At the r²SCAN+rVV10 level, a 2D sheet of TaZr3Se7Te (Cm) (1L) shows an enthalpy of formation of -1.24 eV/atom.